DFT results

Formula	Space group	System	Theory	Remark	Result
InScY2N4	Pmm2, no. 25	uniaxial strain ∥ [001]: -1.2%	MACE-MPA-0+D3(BJ) (machine-learned potential)	-	volume 13 Å³/atom
ZnAuYLa	F-43m, no. 216	-	PET-MAD-S 1.6 (machine-learned potential)	without LO-TO splitting	highest zone-center phonon 129 cm-1